As measured, ZnS (phase not stated) has a defect level below the conduction band of 140 meV (for I, donor). DD-RSH-CAM + a hydrogenic model with r2SCAN's band mass predicts that an I-for-S substitution (I<sub>S</sub>) in zinc-blende ZnS (remark: this method missed its lab check) has a charge-state transition level (+1/0) referenced to the VBM of 4.06 eV and a charge-state transition level (+1/0) under the CBM of 0.04 eV.
r2SCAN-D4/SMD//B3LYP-D4 gives acidic Si–Ge hydrolysis (cluster: SiH<sub>2</sub>(OH)-GeH<sub>3</sub>, model for: SiGe, etchant: aq. H<sub>3</sub>O⁺) (direct reaction in 1 M etchant without forming an adduct, 3 extra explicit solvent waters) (remark: this method missed its lab check; probably too high, as the hydronium must stay beside the bond) a free energy of the pre-reaction complex with respect to the isolated reactants at 25 °C of 27.0 kJ mol⁻¹, a relative free energy of the first TS at 25 °C (Si–O formation, Si–Ge rupture and H transfer, separated reactants taken as zero) of 126.3 kJ mol⁻¹, a G<sub>rel</sub> of the intermediate after bond scission and attachment of a new group to the center (25 °C, reference: separated reactants) of 103.8 kJ mol⁻¹ and a Gibbs free energy of the product complex relative to the separated reactants at 25 °C of -48.3 kJ mol⁻¹.